{"formula": "Si dangling bond backed by two Si and one O near the SiO2/Si0.75Ge0.25(001) interface, with the Si0.75Ge0.25 strained to Si", "case": "d_int = 0.8 Å (in Si0.75Ge0.25, from interface #2)", "xc": "HSE06", "remark": "one site in one model; shallow levels aren't counted", "stable charge state at the VBM of Si0.75Ge0.25 [e]": 1, "charge state with the lowest formation energy for E_F at the CBM of Si0.75Ge0.25 [e]": 0.00}